Computed values

Calculations on Ta2O5 (Pmmn) (+1.5% uniaxial strain along [001]) with DFT (PBEsol) yield an average electron effective mass of 0.47 m_0.

With DFT (PBEsol), we obtain for Ga2AsP (Cm) (+1% uniaxial strain along [001]) an average electron effective mass of 0.09 m_0.

Calculations on cubic CsPbBr3 (Pm-3m) with DFT (PBE) yield an average electron effective mass of 0.23 m_0.

Calculations on Sr3HfZr2O9 (Cmmm) with DFT (PBEsol) yield an average electron effective mass of 0.49 m_0.

With DFT (PBEsol), we obtain for BaCaTi2O6 (Imm2) (+2% biaxial strain in the (100) plane, other dimensions held) an average electron effective mass of 0.94 m_0.

In experiments on SiO2 (amorphous), the electron mass is 0.5 m_e (film, tunnelling effective mass, thermally grown thin oxide, Fowler-Nordheim tunnelling). With r2SCAN meta-GGA, we obtain for moganite (SiO2) (C2/c) an average electron effective mass of 0.50 m_0.

Calculations on an atomically thin sheet of MoSeTe (+1.5% in-plane uniaxial strain perpendicular to the shortest lattice vector, other dimensions fixed) with rSCAN yield an average electron effective mass of 0.54 m_0.

Calculations on SD-Li2PNO2 (+2% equibiaxial strain in (010)) with revPBE+D3(BJ) yield an average electron effective mass of 0.56 m_0.